Simulation summary

When a F-for-O substitution paired with a vacant O site in quartz (SiO2) in P3221, No. 154 (charge 0, spin 1/2, about C1 symmetry, nucleus: O with 2 Si at 1.62 to 1.65 Å, 1.65 Å from the atom with the most spin, the lower in isotropic coupling's size of 2 such) is calculated with HSE06, the Fermi contact hyperfine coupling a_iso of ¹⁷O is -11.3 MHz, the ¹⁷O anisotropic hfi parameter (A∥ − a)/2 is -10.9 MHz, the ¹⁷O NQCC is -4.87 MHz, the asymmetry of the EFG tensor is 0.30, the N↑ − N↓ in the atom's Voronoi cell is 0.062 electrons and the PAW-sphere s spin population of the atom is 0.002 electrons. We ran r²SCAN on HSE06 geometries on a S-for-O substitution in monoclinic HfO2 in P21/c, No. 14 (charge +3, spin 1/2, on the O site with 3 Hf at a mean 2.08 Å, about C1 symmetry, nucleus: O with 4 Hf at 2.10 to 2.26 Å, 2.89 Å from the atom with the most spin) (remark: this charge is never the stable one; in a test radical the isotropic part was over 25% off the all-electron value) and found that its Fermi contact hyperfine coupling a_iso of ¹⁷O is -6.07 MHz and its ¹⁷O anisotropic hfi parameter (A∥ − a)/2 is -2.74 MHz. We ran r²SCAN on HSE06 geometries on a Cu-for-Al substitution in α-Al2O3 (charge +1, spin 1/2, about C1 symmetry, nucleus: O with 3 Al at 1.85 to 1.97 Å and 1 Cu at 1.94 Å, 1.94 Å from the atom with the most spin) (remark: in a test radical the isotropic part was over 25% off the all-electron value) and found that its Fermi contact hyperfine coupling a_iso of ¹⁷O is -49.2 MHz and its ¹⁷O anisotropic hfi parameter (A∥ − a)/2 is -26.4 MHz.